DFT results

GFN1-xTB (tight binding) run on Ga2 In1 P3 (space group Cmc21, no. 36), under biaxial strain of -1.2% in the (100) plane finished: cell volume per atom = 23 Å3/atom
DFT (PBEsol) run on SrZnSeO5 (space group C2/c) finished: heat of formation = -1.5 eV/atom
hybrid DFT (HSE06) run on O8 Sb1 V2 Y1 (space group I-4m2, no. 119) (remark: without LO-TO splitting) finished: ω_max(Γ) = 921 cm⁻¹
r2SCAN+SOC run on C2 Ga2 Mo3 Ti1 (space group P3m1, no. 156) finished: electronic density of states near the Fermi level (within about 0.2 eV) = 0.421 states/eV per atom